## Au4AgCu2 in Pbam, Cu_Ag^{0}, 28-atom supercell, referenced to the pure elements
HSE06 results
remark: doubtful: it includes the strain energy of another functional's geometry
formation energy: 0.06 eV

## Sc4CNO2 in I4/mmm
HSE06 results
density of states within about 0.2 eV of the Fermi energy: 0.152 states/eV per atom

## BeCdSnSiP4 in I-4
r2SCAN results
elastic modulus C33: 130.6 GPa
elastic modulus C44: 58.56 GPa
formation energy referenced to the I-4 phases of BeCdSn2P4 and BeCdSi2P4: 30.89 meV/atom
Hill-averaged Poisson ratio: 0.258
polycrystalline longitudinal elastic wave velocity vl: 6.002 km s⁻¹
isotropic aggregate VS: 3.426 km s⁻¹

## Ta4CoP in P4/mcc, Te_P, 1 of 4 replaced
r2SCAN results
lattice parameter a: 6.166 Å
lattice parameter c: 5.033 Å
mean dopant-site bond length (CN = 10): 2.745 Å
change in average atomic volume: 3.225 %

## Ba4SrAu2O8 in I4/mmm, Ba_i^{0}, 30-atom supercell, referenced to the pure elements
r2SCAN+D4 results
formation energy: 0.43 eV

## CdHfO3 in Pnma
PBEsol results
CBM effective mass: 0.31 m_e

## CdGeTeO6 in P312, V_O^{0}, 27 atoms per supercell
HSE06 results
calculated largest energy gap near the Fermi level: 2.928 eV
calculated gap between the highest occupied and lowest unoccupied levels: 2.928 eV

## In2PSb in P-1
AM05 results
density of states within about 0.4 eV of the Fermi energy: 0.327 states/eV per atom